Computed values

| Crystal | Symmetry | Case | Functional | Result |
|---|---|---|---|---|
| CoErC | P4_2/mmc | wavelength: 633, thickness: 10 | PBEsol | lowest plasma energy ħω_p over all polarisations 2.02 eV; ratio of the second-largest to the largest principal plasma energy 1; spectral reflectance at 633 nm 47 %; −ε1/ε2 at 633 nm 0.00; L* colour parameter 76; redness (a*) -3 |
| ScHfSb | P4/nmm | wavelength: 775, thickness: 10 | r2SCAN+rVV10 | lowest plasma energy ħω_p over all polarisations 2.07 eV; ratio of the second-largest to the largest principal plasma energy 1; spectral reflectance at 775 nm 51 %; −ε1/ε2 at 775 nm 0.00; L* colour parameter 71; redness (a*) -2 |
| FeMn2Si | F-43m | wavelength: 633, thickness: 10 | r2SCAN | lowest plasma energy ħω_p over all polarisations 1.69 eV; ratio of the second-largest to the largest principal plasma energy 1; spectral reflectance at 633 nm 51 %; −ε1/ε2 at 633 nm 0.00; L* colour parameter 78; redness (a*) -2 |
| Ca2ScO3 | P-3m1 | - | r2SCAN | lowest plasma energy ħω_p over all polarisations 1.60 eV; ratio of the second-largest to the largest principal plasma energy 1; α_sol (flat surface) 42 %; −ε1/ε2 at 1550 nm 3.01; spectral reflectance at 1550 nm 77 %; difference in reflectivity between polarization directions at a wavelength of 1550 nm 51 points |
| GeAs3S6 | R3 | - | r2SCAN | lowest plasma energy ħω_p over all polarisations 1.56 eV; ratio of the second-largest to the largest principal plasma energy 1; α_sol (flat surface) 73 %; −ε1/ε2 at 1064 nm 0.00; spectral reflectance at 1064 nm 23 %; difference in reflectivity between polarization directions at a wavelength of 1064 nm 6 points |
| Zr5HfN3 | Cmmm | - | r2SCAN | lowest plasma energy ħω_p over all polarisations 2.94 eV; ratio of the second-largest to the largest principal plasma energy 0.59; −ε1/ε2 at 633 nm 0.00; mean imaginary relative permittivity ε″ due to interband transitions in the 800–2500 nm range 22.7 |
| ordered PtIn0.5Ga0.5 | Pmmn | wavelength: 1200, thickness: 10 | r2SCAN | lowest plasma energy ħω_p over all polarisations 4.83 eV; ratio of the second-largest to the largest principal plasma energy 0.89; spectral reflectance at 1200 nm 81 %; −ε1/ε2 at 1200 nm 1.68; L* colour parameter 77; redness (a*) 0.00 |
| BaAlGeF | P4/nmm | - | r2SCAN | lowest plasma energy ħω_p over all polarisations 0.08 eV; ratio of the second-largest to the largest principal plasma energy 1; α_sol (flat surface) 68 %; T_vis (daylight, 10 nm thick film) 54 %; −ε1/ε2 at 633 nm 0.00; spectral reflectance at 633 nm 31 % |